DFT results

With DFT (PBEsol), we obtain for Zn3S2Te (Imm2) (remark: doubtful) a mean clamped-ion dielectric constant of 7.210 and a direction-averaged n(0) of 2.685.
With DFT (PBEsol), we obtain for Au2Al2STeSe2 (C2) (remark: doubtful) a mean clamped-ion dielectric constant of 9.600 and a direction-averaged n(0) of 3.098.
With r2SCAN meta-GGA, we obtain for Sc2Bi3Sb3S12 (R3) a mean clamped-ion dielectric constant of 8.865 and a direction-averaged n(0) of 2.977.
With r²SCAN+D4, we obtain for cadmium sulphide (R3m) a mean clamped-ion dielectric constant of 5.448 and a direction-averaged n(0) of 2.334. When CdS (greenockite, P63mc) is measured, the refractive index is 2.506 (at 589 nm, anisotropic crystal). When CdS (wurtzite, P63mc) is measured, the electronic permittivity is 5.4.
With r2SCAN meta-GGA, we obtain for CsTlI2 (R3m) a mean clamped-ion dielectric constant of 3.559, a direction-averaged n(0) of 1.887 and a refractive index difference n_e − n_o of -0.031.
With DFT (PBEsol), we obtain for CsK3Ag2As2 (Pm) (remark: doubtful) a mean clamped-ion dielectric constant of 7.220 and a direction-averaged n(0) of 2.687.
Calculations on potassium thiogallate (I4/mcm) with r2SCAN meta-GGA yield a mean clamped-ion dielectric constant of 4.322, a direction-averaged n(0) of 2.079 and a refractive index difference n_e − n_o of 0.266.
Calculations on KNaTeBr6 (P312) (+1% uniaxial strain along [11-20], other dimensions held) with DFT (PBEsol) yield a mean clamped-ion dielectric constant of 3.508 and a direction-averaged n(0) of 1.873.
With r2SCAN meta-GGA, we obtain for Ba5AsP7 (Cm) (remark: doubtful) a mean clamped-ion dielectric constant of 8.564 and a direction-averaged n(0) of 2.926.
Calculations on Mg2Zn3S2SeTe2 (Cm) with DFT (PBEsol) (remark: doubtful) yield a mean clamped-ion dielectric constant of 6.542 and a direction-averaged n(0) of 2.558.
With DFT (PBEsol), we obtain for TiAuAl (F-43m) (remark: doubtful) a mean clamped-ion dielectric constant of 25.01, an average lattice thermal conductivity at 300 K of 24.85 W/mK, an isotropic average of the lattice thermal conductivity tensor at 300 K in the absence of isotopic disorder of 25.30 W/mK and a direction-averaged n(0) of 5.001.
Calculations on Ga3AlP2As2 (R3m) (+3% biaxial strain in the (11-20) plane, other dimensions held) with r2SCAN meta-GGA (remark: doubtful) yield a mean clamped-ion dielectric constant of 10.17 and a direction-averaged n(0) of 3.189.